{"compound": "ordered FeTiTe0.5Se0.5", "space_group": "P-4m2", "method": "r²SCAN+rVV10", "volume per atom [Å³/atom]": 15.4}
{"compound": "TiPt6Sn", "space_group": "P4/mmm", "method": "r2SCAN", "volume per atom [Å³/atom]": 15.7}